First-principles data

perovskite samarium scandate / DFT (r2SCAN) / polaronic electron mass 8.4 m₀
SmOF (samarium oxyfluoride) (space group Pnma, #62) / DFT (r2SCAN) / polaronic electron mass 3.0 m₀